Simulation summary

## sapphire (Al₂O₃), Cl_O defect, in the q = +1 charge state
r2SCAN results
displacement of Cl from the lattice site: 0.15 Å

## c-BN, Cl_N defect, q = +1, 1 unpaired spin
r2SCAN results
displacement of Cl from the lattice site: 0.01 Å

## 4H-SiC in P6₃mc, Cl_C defect, polytype: 4H, site: C (hexagonal), charge: +3 e
r2SCAN results
displacement of Cl from the lattice site: 0.01 Å